1. amorphous SiO2 surface bearing 4.1 OH groups per nm², reaction O-[C6H15Si]* + Hf(NMe2)4 → O-Hf(NMe2)3* + [C6H15Si]NMe2 (Hf(NMe2)4 = tetrakis(dimethylamido)hafnium) at a full inhibitor layer of butyl(dimethylamino)dimethylsilane (bound by SiMe2(nBu)(NMe2) + H* → SiC6H15* + C2H7N; 2.1 per nm²), 1.45 nm² supercell, gas pressure 10 Pa: transition-state theory on r2SCAN+rVV10 (remark: not checked against measurements; from a constrained structure, not a true saddle; one patch of a glass that a learned potential made; the slab has a lower form; the true top may be higher; with estimated vibrations) log10(A / s⁻¹) for the reaction from the adsorbed state at 250 °C 9.9, log10 of the forward rate constant from the adsorbed state (s⁻¹) at 250 °C -7.2